- TaNbCN (Imm2), on the lattice of TaMoCN: DFT (r2SCAN) room-temperature resistivity 38.6 μΩ-cm